Simulation summary

| formula | symmetry | theory | volume per atom [Å^3/atom] |
|---|---|---|---|
| orthorhombic ZnCo₂ | No. 63 | DFT-r2SCAN | 11.7 |
| Rb4YPu3O12 | Immm | r2SCAN+U | 15.9 |
| tetragonal Pt₅GeSb | No. 123 | DFT-r2SCAN | 16.9 |
| orthorhombic Ir₃NiLa₄ | No. 25 | DFT-r2SCAN | 23.8 |
| SrCuCmS3 | Cmcm | DFT-r2SCAN | 22.5 |
| FePd2Pt6 | P42/mnm | DFT-r2SCAN | 14.9 |
| rhombohedral Y₈As₄PS₃ | No. 166 | DFT-r2SCAN | 23.1 |
| monoclinic Au₃Ag₂La₄ | No. 12 | DFT-r2SCAN | 26.3 |